Computed values

compound, space group, method, birefringence Δn at 285 nm for a photon energy below the direct gap, refractive index n at 285 nm (below the direct band gap)
CsTaMoO₆, Ima2, "r2SCAN with independent particles and G0W0's gap, at 285 nm", 0.388, 2.81